Simulation summary

We ran ωB97M-V/SMD//B3LYP-D4 on the wet chemical oxidation of the Si-Ge bond in SiGe (cluster model SiH2(OH)-Ge(SiH3)3) by aqueous H2O2 (3 additional explicit water molecules, 1 M etchant, stepwise oxidation) (remark: this method missed its lab check; ωB97M-V's barriers for Ge and SiGe are far above those from measured etch rates) and found that its gas-phase electronic energy term in the Gibbs free energy barrier ΔG‡ at 25 °C is 1.8 kJ/mol, its implicit solvation contribution to the free energy barrier at 25 °C is 34.4 kJ/mol, its ΔZPE‡ at 25 °C is 2.2 kJ/mol, its thermal enthalpy contribution to the Gibbs free energy of activation at 25 °C is -1.0 kJ/mol and its −TΔS contribution to ΔG‡ at 25 °C is 56.1 kJ/mol.

We ran transition-state theory on RPBE with r²SCAN+rVV10's prefactor on a single Cu adatom on TiN(111) with 1 ML of O occupying the sites of the next N layer (remark: the same calculation in r2SCAN+rVV10 missed its lab check on barriers; an idealized termination; only a scale, as the barrier is under 3 kT) and found that its single-path hopping rate in the most favourable direction at 25 °C is 2.7e+11 s⁻¹, its single-path hopping rate in the most favourable direction at 100 °C is 4.1e+11 s⁻¹, its single-path hopping rate in the most favourable direction at 250 °C is 6.6e+11 s⁻¹ and its single-path hopping rate in the most favourable direction at 400 °C is 8.6e+11 s⁻¹.

When a Si atom (bonded to 3 Rh of the surface) of the adsorbed product of the step SiH3* → SiH2* + H* (earlier: SiH4 dissociates at its bond to H) on bare Rh(111) surface (surface concentration Γ = 1.01 nm⁻²) is calculated with RPBE ΔSCF on r²SCAN+rVV10 geometries (remark: its lab check passed, but had no case like this; two H had left the Si atom beforehand, which the equation doesn't show; the product may have lower forms), the Si 2p3/2 XPS peak position on a Fermi-referenced binding-energy scale calibrated with one measured line is 98.70 eV.

When one Ne atom on free-standing pristine monolayer 1H-WSe2 (in its physisorption well) is calculated with HSE06-D3(BJ) on r²SCAN+rVV10 geometries, the computed Eg at Γ (81-atom periodic sheet) is 2.03 eV.

We ran ωB97M-V/SMD//B3LYP-D4 on the aqueous cleavage of the Sn-O bond of Sn(OH)3-OGa(OH)2(H2O) (a cluster model of an oxide of In, Ga, Zn or Sn, such as IGZO or ITO) by oxalic acid (plus 3 explicit H2O, etchant conc. 1 M, route beginning with attachment of the incoming group to the metal) (remark: this method missed its lab check; the metal has fewer neighbors than in many solids, so may react far more easily than its film; the metal may hold too few waters; ωB97M-V's barriers on metals are below measured ones; forms with a further bridge, which can be much lower, were left out) and found that its Gibbs free energy barrier at 25 °C (largest rise from the reactants or any preceding minimum) is 56.0 kJ/mol and its log10 of the pseudo-first-order Eyring rate constant per bond in s⁻¹ at 25 °C and 1 mol/L etchant is 3.0.

We ran r²SCAN + T-matrix and Boltzmann transport on fluorine on the nitrogen site (FN) in boron nitride [F-43m] (N_defect = 1e20 cm^-3, charge state +2, free-carrier scattering omitted) (remark: this method missed its lab check on dopants that give free carriers; the defect's scattering is probably a little low) and found that its lattice thermal conductivity κL at room temperature for a boundary mean free path of 20 nm is 57.2 W/m-K, its lattice thermal conductivity κL at room temperature for a boundary mean free path of 100 nm is 145 W/m-K and its lattice thermal conductivity κL at room temperature for a boundary mean free path of 1000 nm is 272 W/m-K.

When an adsorbed molybdenum atom on the (110) facet of bcc molybdenum (in a larger supercell of 126 lattice sites, no surface reconstruction) is calculated with r2SCAN meta-GGA (remark: not checked against measurements), the ΔEf (bulk reference) is 1.15 eV.

When a full inhibitor layer of chlorotrimethylsilane (bound by SiMe3Cl → SiC3H9* + Cl*) on pristine W(110) (A = 1.48 nm², θ = 2.0 molecules nm⁻²) is calculated with r²SCAN+rVV10 (remark: its electronic state is in doubt), the maximum gap diameter in the layer after loss of its most weakly bound molecule is 5.0 Å, the covered area fraction (van der Waals spheres) is 0.83, the largest pinhole diameter is 2.1 Å and the average elevation of the molecules' outermost atoms above the surface is 4.4 Å.

We ran a collision-limit estimate on PBE0-D3(BJ) with Lindemann falloff on the gas-phase reaction Ir(acac)(cod) → Ir(acac) + cod (acac: acetylacetonate, cod: 1,5-cyclooctadiene) (remark: not checked against measurements) and found that its log₁₀ kub (s⁻¹), upper bound at T = 300 °C and p(N2) = 100 Pa is -23.9.

We ran binary-encounter-Bethe (BEB) theory on Hartree-Fock orbitals with an ωB97M-V threshold on gaseous CdMe (name: methylcadmium) (remark: not checked against measurements) and found that its total cross section for ionization by electron impact at 8 eV is 0.222 Å², its total cross section for ionization by electron impact at 10 eV is 0.773 Å², its total cross section for ionization by electron impact at 12 eV is 1.40 Å², its total cross section for ionization by electron impact at 15 eV is 2.29 Å², its total cross section for ionization by electron impact at 20 eV is 3.76 Å² and its total cross section for ionization by electron impact at 30 eV is 5.95 Å².

When regular zinc-oxygen bond near the interface of amorphous Al2O3 on amorphous InGaZn4O7 (0.2 Å into the amorphous Al2O3 from interface 1, total charge 0, reaction: among the atoms of Zn-O + HF, a step that breaks Zn-O, O-H, O-Al, Al-O, Al-O, Al-O, Al-O and F-H and forms Ga-O, O-Al, O-Al, O-Al, Al-O, Al-F, Al-O, Al-O, Al-O, Al-F, Al-O and O-H) is calculated with HSE06 hybrid DFT (remark: one path at one site in one model; a more direct path may be much lower; an end point may not be fully relaxed; may include a change elsewhere in the stack; more than one step, with one saddle converged; the products have a lower arrangement; not checked against measurements), the Ea,rev is 0.90 eV.

We ran HSE06+rVV10 on r²SCAN+rVV10 geometries on one Al atom on free-standing monolayer 1T-PtSe2 with one Se vacancy in the upper face (remark: not checked against measurements; may not be converged; leaving the opening costs more) and found that its Ea for penetration of the sheet from above, from the landing site is 2.83 eV and its permeation barrier through the sheet from the lower side, relative to the adsorption site where the atom lands is 0.18 eV.